DFT results

Compound  Space group  Theory  Remark  E_f [eV/atom]
Sr2CoWO6  Fm-3m  r2SCAN  -  -2.62
monoclinic HfSr2H8  C2/m  PBEsol  -  -0.27
cubic Pt3Co  Pm-3m  PET-OMat-S (machine-learned potential)  -  -0.07
cubic SnCr3  Pm-3n  LAK  -  0.78
rhombohedral Al5Sb4As  R-3m  r2SCAN  -  -0.01
rhombohedral WSrF6  R-3m  r2SCAN  -  -3.06
tetragonal TiHfSi  P4/nmm  HSE06  -  -0.40
monoclinic Ga2In3As2Sb3  C2  PET-MAD-S 1.6 (machine-learned potential)  -  -0.29
monoclinic Al2Ga4N5Sb  Cm  BLYP  doubtful: it includes the strain energy of another functional's geometry  -0.44
TaTiW2  P42/mmc  LDA  doubtful: it includes the strain energy of another functional's geometry  -0.01
tetragonal Sn2RuNiLa  P4/nmm  vdW-DF  doubtful: it includes the strain energy of another functional's geometry  -0.35
Zr2BC  Cmcm  PET-OMat-S (machine-learned potential)  -  -0.83
orthorhombic VZrHf2N4  Pmmm  PBEsol  -  -1.66
tetragonal Ni6TiSi  P4/mmm  WC  -  -0.52
tetragonal Ga4V5  I4/mmm  PBEsol  -  -0.18
AgCu2AlTe4  I-42m  r2SCAN  -  -0.22